Sn4Si4C5Ge3 (P1), neutral Si-on-C antisite (site 3 of 5), 32-atom cell by HSE06 -> density of states within about 0.4 eV of the Fermi level 0.073 states/eV per atom
CoZrHfAs, film with its surfaces parallel to the (100) planes, about 10 Å thick (on the ordered crystal's own axes), with Sb for the outermost As by r2SCAN -> work function 4.18 eV
monoclinic Al₂GaScN₄ (Pm, no. 6) by PBEsol -> hole mass (harmonic mean over directions) 3.003 m_e, shear modulus (Hill average) 80.93 GPa, Young's modulus (Hill average) 211.0 GPa, Poisson's ratio (Hill average) 0.304, longitudinal speed of sound in a polycrystal 8.433 km/s, transverse speed of sound in a polycrystal 4.478 km/s
orthorhombic NiMoSi (100) surface (Pnma, no. 62), 6.0 Å film by PBEsol (remark: doubtful: this method may have relaxed the cell to another structure than the given one) -> density of states within about 0.2 eV of the Fermi level 0.822 states/eV per atom
tetragonal Al₂BaS₄ (P4/nbm, no. 125), neutral interstitial Al, 28-atom cell, from the pure elements by r2SCAN -> formation energy 2.97 eV
cubic TcCaF₆ (Fm3̄m, no. 225) by SevenNet-l3i5 (machine-learned potential) -> formation energy -2.88 eV per atom
orthorhombic NiCoRuV (Pmmm, no. 47), neutral Co-on-Ru antisite defect, 32-atom cell, from the pure elements by PBEsol -> formation energy -0.07 eV
tetragonal In₂FeSe₄ (101) surface (I4̄2m, no. 121), 10.3 Å film by r²SCAN+rVV10 (remark: doubtful: it includes the strain energy of another functional's geometry) -> surface energy 0.59 J/m²
trigonal SbSe₂ (P3̄m1, no. 164), two-dimensional (2D) nanosheet, 2 layers by rev-vdW-DF2 -> work function 5.56 eV
rhombohedral Cr₄MgS₈ (R3̄m, no. 166), Ti incorporated on the Cr sublattice (site 2 of 2), 1 in 8 by mBEEF -> density of states within about 0.4 eV of the Fermi level 0.350 states/eV per atom, spin polarisation near the Fermi level 76.06 %, net spin moment of the cell 18.05 μB, largest spin moment on one atom 3.008 μB
Cd3Zn4S7 (Cm), neutral Zn vacancy (site 4 of 4), 28-atom cell, from the pure elements by HSE06 (remark: doubtful: it includes the strain energy of another functional's geometry) -> formation energy 5.51 eV
tetragonal InNa₄Br₅ (100) surface (I4/m, no. 87), 4.8 Å film by sX-LDA -> calculated smallest direct gap 2.447 eV
monoclinic PtIrCa₄ (001) surface (C2/c, no. 15), 7.8 Å film by MS-PBEl -> work function 2.86 eV
hexagonal AlCu₃Ti₂ (P6₃/mmc, no. 194) by PBEsol -> density of states within about 0.4 eV of the Fermi level 0.910 states/eV per atom, spin polarisation near the Fermi level 19.95 %, largest spin moment on one atom 0.990 μB
trigonal CrMo₂ (0001) surface (P3̄m1, no. 164), 7.9 Å film by LDA -> work function 3.84 eV
La2Ni3P4 (P-4m2), Mn substituting for Ni (site 3 of 3), 1 in 12 by r2SCAN -> substitution energy 0.80 eV